r²SCAN+SOC gives V4NbSi4 [I4/m] a mean atomic volume of 14 Å3/atom. DFT-LDA gives Mg2NiAg [P4/mmm, #123] a mean atomic volume of 15 Å3/atom. PBEsol+U gives NdFeSi3 [I4mm, #107] a mean atomic volume of 16 Å3/atom. rev-vdW-DF2 predicts that Mg2Co3As [R-3m, #166] has a mean atomic volume of 13 Å3/atom.